DFT results

Formula	System	Method	Remark	Result
V_O defect in amorphous InGaZnO4 generated with a cooling rate of 3 K/ps	simulation cell of 168 atoms, sample ID 6	r2SCAN	a learned potential made the glass; not checked against measurements; the RPA puts such levels lower in energy	(+2/0) charge transition level below the conduction band minimum, between the most stable site of each charge state -0.44 eV
N on O's site in amorphous In-Ga-Zn oxide (In:Ga:Zn = 2:1:3)	at an O site originally bonded to In at 2.19 Å, In at 2.22 Å, In at 2.23 Å, In at 2.25 Å	DD-PBE0	a learned potential made the glass; not checked against measurements, and a related check on crystals missed; a single hole may be bound too weakly; one site in one model; includes a lasting rearrangement of the glass	donor level (0/+1) below Ec 1.11 eV; acceptor level (-1/0) below Ec 1.09 eV; donor level (0/+1) above Ev 2.09 eV; acceptor level (-1/0) above Ev 2.11 eV